Computed values

## hexagonal Zr2GaC (10-10) surface (space group P63/mmc)
r2SCAN meta-GGA results
electron work function: 3.34 eV

## UNbC2 (space group R-3m)
DFT (PBEsol) results
formation enthalpy: -0.47 eV per atom

## monoclinic Y3CoAl3 (space group C2/m)
r2SCAN meta-GGA results
maximum atomic magnetic moment μ_max: 1.22 Bohr magnetons
μ0M: 0.00 T
magnitude of the spin polarization at the Fermi level: 0.00 %
E(lowest non-FM order) − E(FM): -13 meV per magnetic atom

## tetragonal Tb2PbO (space group P4/nmm)
vdW-DF-cx results
formation enthalpy: -1.91 eV per atom